Calculated properties

* gaseous BF(OH2), name: aquafluoroboron: binary-encounter-Bethe (BEB) theory on Hartree-Fock orbitals with an ωB97M-V threshold (remark: not checked against measurements) ⟨σ_ion v⟩ for Maxwellian electrons at kT_e = 2 eV 9.4e-17 m³/s, ⟨σ_ion v⟩ for Maxwellian electrons at kT_e = 3 eV 7.9e-16 m³/s, ⟨σ_ion v⟩ for Maxwellian electrons at kT_e = 5 eV 5.3e-15 m³/s, ⟨σ_ion v⟩ for Maxwellian electrons at kT_e = 10 eV 3e-14 m³/s
* gaseous AlMe(OSiMe3), name: methyl(trimethylsiloxo)aluminium: binary-encounter-Bethe (BEB) theory on Hartree-Fock orbitals with an ωB97M-V threshold (remark: not checked against measurements) ⟨σ_ion v⟩ for Maxwellian electrons at kT_e = 2 eV 8.2e-16 m³/s, ⟨σ_ion v⟩ for Maxwellian electrons at kT_e = 3 eV 4.9e-15 m³/s, ⟨σ_ion v⟩ for Maxwellian electrons at kT_e = 5 eV 2.7e-14 m³/s, ⟨σ_ion v⟩ for Maxwellian electrons at kT_e = 10 eV 1.4e-13 m³/s
* gaseous ZnEt(NMe2), name: (dimethylamido)(ethyl)zinc: binary-encounter-Bethe (BEB) theory on Hartree-Fock orbitals with an ωB97M-V threshold (remark: not checked against measurements) ⟨σ_ion v⟩ for Maxwellian electrons at kT_e = 2 eV 7.1e-16 m³/s, ⟨σ_ion v⟩ for Maxwellian electrons at kT_e = 3 eV 4.3e-15 m³/s, ⟨σ_ion v⟩ for Maxwellian electrons at kT_e = 5 eV 2.4e-14 m³/s, ⟨σ_ion v⟩ for Maxwellian electrons at kT_e = 10 eV 1.2e-13 m³/s
* gaseous CF3CH2OH, name: 2,2,2-trifluoroethanol: binary-encounter-Bethe (BEB) theory on Hartree-Fock orbitals with an ωB97M-V threshold (remark: not checked against measurements) ⟨σ_ion v⟩ for Maxwellian electrons at kT_e = 2 eV 3.4e-17 m³/s, ⟨σ_ion v⟩ for Maxwellian electrons at kT_e = 3 eV 4.2e-16 m³/s, ⟨σ_ion v⟩ for Maxwellian electrons at kT_e = 5 eV 4.1e-15 m³/s, ⟨σ_ion v⟩ for Maxwellian electrons at kT_e = 10 eV 3.2e-14 m³/s
* gaseous ZrCl2(OH), name: dichloro(hydroxo)zirconium: binary-encounter-Bethe (BEB) theory on Hartree-Fock orbitals with an ωB97M-V threshold (remark: not checked against measurements; Hartree-Fock's electronic state may differ from DFT's) ⟨σ_ion v⟩ for Maxwellian electrons at kT_e = 2 eV 4.3e-16 m³/s, ⟨σ_ion v⟩ for Maxwellian electrons at kT_e = 3 eV 2.9e-15 m³/s, ⟨σ_ion v⟩ for Maxwellian electrons at kT_e = 5 eV 1.7e-14 m³/s, ⟨σ_ion v⟩ for Maxwellian electrons at kT_e = 10 eV 8.7e-14 m³/s
* gaseous InMe(SH), name: methyl(sulfanyl)indium: binary-encounter-Bethe (BEB) theory on Hartree-Fock orbitals with an ωB97M-V threshold (remark: not checked against measurements) ⟨σ_ion v⟩ for Maxwellian electrons at kT_e = 2 eV 7.5e-16 m³/s, ⟨σ_ion v⟩ for Maxwellian electrons at kT_e = 3 eV 4.4e-15 m³/s, ⟨σ_ion v⟩ for Maxwellian electrons at kT_e = 5 eV 2.2e-14 m³/s, ⟨σ_ion v⟩ for Maxwellian electrons at kT_e = 10 eV 9.5e-14 m³/s
* gaseous ZrF2Cl2, name: dichlorodifluorozirconium: binary-encounter-Bethe (BEB) theory on Hartree-Fock orbitals with an ωB97M-V threshold (remark: not checked against measurements; Hartree-Fock's electronic state may differ from DFT's) ⟨σ_ion v⟩ for Maxwellian electrons at kT_e = 2 eV 8.6e-17 m³/s, ⟨σ_ion v⟩ for Maxwellian electrons at kT_e = 3 eV 1.1e-15 m³/s, ⟨σ_ion v⟩ for Maxwellian electrons at kT_e = 5 eV 9.5e-15 m³/s, ⟨σ_ion v⟩ for Maxwellian electrons at kT_e = 10 eV 6.1e-14 m³/s
* gaseous GaMe(NMe3), name: methyl(trimethylamine)gallium: binary-encounter-Bethe (BEB) theory on Hartree-Fock orbitals with an ωB97M-V threshold (remark: not checked against measurements) ⟨σ_ion v⟩ for Maxwellian electrons at kT_e = 2 eV 1.3e-15 m³/s, ⟨σ_ion v⟩ for Maxwellian electrons at kT_e = 3 eV 6.5e-15 m³/s, ⟨σ_ion v⟩ for Maxwellian electrons at kT_e = 5 eV 3e-14 m³/s, ⟨σ_ion v⟩ for Maxwellian electrons at kT_e = 10 eV 1.3e-13 m³/s